According to HSE06 hybrid DFT, Lu3Au3Sb4 (I-43d) has a calculated band gap of 0.98 eV.
At the r2SCAN+rVV10 level, RbMnScSe$_3$ (Cmcm) shows a calculated band gap of 1.72 eV.
According to HSE06 hybrid DFT, Pb2SI2 (P-4m2) has a calculated band gap of 1.77 eV.
According to r2SCAN meta-GGA, Tl2Np2O7 (C2/m) has a calculated band gap of 1.06 eV.
According to HSEsol, Rb2CuInBr6 (Fm-3m) has a calculated band gap of 0.56 eV.
At the HSE06 hybrid DFT level, LiYSiO4 (Pnma) shows a calculated band gap of 6.64 eV.
According to r2SCANh, MgH(BH$_4$) (P3m1) has a calculated band gap of 5.68 eV.
At the HSE06+D3 level, ZrSe$_4$ (Cmmm) shows a calculated band gap of 0.00 eV.
At the HSE06 hybrid DFT level, CsDySe$_2$ (P6$_3$/mmc) (remark: 4f levels left out) shows a calculated band gap of 2.60 eV.
According to r2SCAN+rVV10, NaAg$_3$O$_2$ (Ibam) has a calculated band gap of 0.93 eV.
At the HSE06 hybrid DFT level, Ag$_4$P$_2$O$_7$ (Cm) shows a calculated band gap of 2.44 eV.
At the HSEsol level, PbTi$_2$O$_6$ (P$\bar{3}$1m) shows a calculated band gap of 2.62 eV.